Crystal; Theory; Remark; Dissociation energy D_0 [eV]
dissociation of MoCl(CO)3⁺ into MoCl(CO)2 and CO⁺ in the gas phase; ωB97M-V//ωB97X-D3(BJ); "not checked against measurements; a ground state's spin is unsure"; 7.75